Q: What does B2GP-PLYP-D3(BJ)//ωB97X-D3(BJ) give for the gas-phase dissociative ionization e⁻ + Et2S2 → CH3CH2S⁺ (rearranged) + CH3CH2S + 2 e⁻ (parent molecule: diethyl disulfide) (remark: not checked against measurements)?
A: The thermodynamic energy threshold E_thr at 0 K is 9.87 eV.

Task: estimate the RPBE ΔSCF on r2SCAN+rVV10 geometries result for a Cl atom (bonded to Al, and to Mo of the surface) of intact adsorbed AlCl3 on adsorbate-free Mo (110) facet (coverage 0.89 per nm²) (remark: not checked against measurements; at best metastable, as a reacted form is lower).
Answer: ΔE_B(Cl 2p3/2) relative to Al-bonded Cl in AlCl3 gas with the surface's pre-adsorption work function added -2.97 eV

Task: estimate the r2SCAN+rVV10 result for H2S on clean Cu2O(111) (coverage 0.81 per nm², intact) (remark: not checked against measurements; distant slab atoms move, so it may depend on the cell's size; the surface is metastable, as it has a lower form).
Answer: adsorbate binding energy E_b (more negative = stronger binding) -1.27 eV

Task: estimate the rev-vdW-DF2 result for the reaction Mo(NH3)Br4* → Mo(NH2)Br4* + H* on Mo/N-terminated β-Mo2N(001) (remark: this method missed its lab check).
Answer: energy barrier for the surface reaction from the adsorbed initial state 1.22 eV